First-principles data

| Formula | Space group | Theory | Net moment [μB/atom] |
|---|---|---|---|
| Hg3S2O7 | P1 | r2SCAN+D4 | 0.00 |